formula	space group	system	method	remark	result
BiSbTe5	No. 8	-2% uniaxial strain along [010]	rVV10	-	strain-induced change in total energy 1.804 meV/atom; uniaxial normal stress (compression negative) -0.785 GPa
Ca3BaS4	No. 65	+4.5% shear strain between [001] and [100]	DFT-PBEsol	-	strain-induced change in total energy 8.099 meV/atom; σ_shear 2.342 GPa
B2 AuMg	Pm-3m	+0.75% biaxial strain in the (001) plane	DFT-HSE06	doubtful: the k-mesh, or the interpolation on it, may be too coarse	strain-induced change in total energy 0.485 meV/atom; direction-averaged in-plane stress σip (positive for tension) 0.871 GPa
BiCaAsO6	No. 149	+1% biaxial strain in the (11-20) plane, other dimensions held	DFT-PBEsol	-	strain-induced change in total energy 1.769 meV/atom; direction-averaged in-plane stress σip (positive for tension) 2.110 GPa